DFT results

Calculations on HfFeNi6 [P4/mmm] (-1% uniaxial strain along [001]) with PBEsol+SOC yield an average DOS within approximately ±0.2 eV of the Fermi level of 0.544 states/eV per atom, a maximum atom-resolved spin moment of 2.973 μ_B and a magnitude of the largest atomic orbital magnetic moment of 0.060 μ_B.

Calculations on CsNaVF2Br4 [I-4m2] with HSE06 yield a formation energy from the elements of -1.97 eV/atom.

Calculations on FeSi [Pm-3m] (+1.5% biaxial strain in the (111) plane, other dimensions held) with LDA (remark: doubtful: the k-mesh, or the interpolation on it, may be too coarse) yield an average DOS within approximately ±0.2 eV of the Fermi level of 0.360 states/eV per atom and an average v_F of 1.693 10⁵ m/s.

Calculations on W [Fd-3m] (+2.25% biaxial strain in the (001) plane) with MN12-SX yield an average DOS within approximately ±0.2 eV of the Fermi level of 0.758 states/eV per atom.

Calculations on MgCdSeTe [R3m] (-2% biaxial strain in the (10-10) plane) with GW (G0W0@r²SCAN) yield a calculated bandgap energy of 2.15 eV.

Calculations on Sc4Sb2BiP [P-3m1] with r²SCAN yield an elastic stiffness c33 of 129.2 GPa, an elastic stiffness c44 of 64.01 GPa, a Poisson's ratio ν_H in the Hill approximation of 0.250, a longitudinal sound speed in the polycrystalline material of 4.886 km/s, a transverse acoustic velocity v_T in polycrystalline form of 2.820 km/s and a θ_D^el of 322.3 K.

Calculations on C4H8N3O4P [P1] (at 3 GPa) with LDA (remark: doubtful) yield a directionally averaged hole effective mass (harmonic mean) of 3.447 mₑ.

With r²SCAN, we obtain for Zr5MnRh4 [P4/mmm] (on the lattice of Ti5MnRh4) a calculated bandgap energy of 0.00 eV.

Calculations on TaNb5Mo6 [Immm] (+3% biaxial strain in the (100) plane, other dimensions held) with PBEsol yield an average DOS within approximately ±0.4 eV of the Fermi level of 0.758 states/eV per atom, a strain energy E_s of 42.59 meV atom⁻¹ and a mean in-plane normal stress in the tension-positive convention of 13.57 GPa.

With HSE06, we obtain for LuHOSe [P21/m] (remark: doubtful: it includes the strain energy of another functional's geometry) a formation energy from the elements of -2.09 eV/atom.

Calculations on Ta2MoS4Se2 [P-6m2] (-3% biaxial strain in the (0001) plane) with rev-vdW-DF2 yield an atomic volume of 19.2 Å³/atom.

When GeSe2 (amorphous) is measured, the optical gap is 2.25 eV. Calculations on GeSe2 [P41212] with TASK yield a calculated bandgap energy of 1.87 eV.

Calculations on Tl2AgRhCl6 [Fm-3m] with r²SCAN yield a calculated minimum direct energy gap of 1.006 eV.

With mBEEF, we obtain for ordered Hg0.75Zn0.25S0.5Se0.5 [Cmm2] (-1% uniaxial strain along [100]) a strain energy E_s of 1.982 meV atom⁻¹ and a uniaxial stress (+ tensile, − compressive) of -0.753 GPa.

With rVV10, we obtain for C10H4I2N4S4 [P21/c] a bulk modulus B of 13 GPa.

Calculations on ordered ZrW0.5Mo0.5S4 [Pmm2] with r²SCAN+D3(BJ) yield a cell parameter a of 3.329 angstrom, a lattice parameter b of 12.22 angstrom, a lattice parameter c of 5.898 angstrom, a ρ_calc of 4.973 g/cm3 and a mean nearest-neighbour (NN) spacing of 2.446 angstrom.

With PBEsol, we obtain for HgZn5S5Se [P3m1] (-2.4% uniaxial strain along [0001]) an atomic volume of 20.5 Å³/atom.

Calculations on Al4N2AsSb [P3m1] (at 10 GPa) with PBEsol yield a cell parameter a of 3.061 angstrom, a lattice parameter c of 14.26 angstrom, a ρ_calc of 4.776 g/cm3, a mean nearest-neighbour (NN) spacing of 2.123 angstrom, a min. N–1NN distance of 1.849 angstrom and a first-shell N bond distance (max.) of 1.914 angstrom.

With r²SCAN+SOC, we obtain for MgVF6 [Fm-3m] a net magnetization of 0.12 Bohr magnetons per atom.

With r²SCAN+D3(BJ)-ATM, we obtain for K3Rb2AuO2Te [P-4m2] a CBM effective mass of 0.93 mₑ.

Calculations on ordered Hf0.125Zr0.125Ti0.75N [Fmmm] with SevenNet-0 (machine-learned potential) yield a formation energy from the elements of -1.77 eV/atom.

Calculations on IrN2 [P21/c] (-2.25% biaxial strain in the (100) plane) with r²SCAN yield a mean in-plane normal stress in the tension-positive convention of -23.33 GPa.

With r²SCAN, we obtain for Cd3Sn2Se2Te3 [C2/m] (remark: without LO-TO splitting) a top zone-centre optical mode of 162 cm-1.

With r²SCAN, we obtain for CsScH2P2O8 [P21/c] a static dielectric constant ε_0 of 7.7.